DFT results

* monoclinic HfO2, Ca_Hf-Mg_Hf complex: r2SCAN (remark: Ca_Hf–Mg_Hf(-4) may not be converged) association energy (Ca_Hf^2- + Mg_Hf^2- → (Ca_Hf-Mg_Hf)^4-, energy released on pairing) -0.65 eV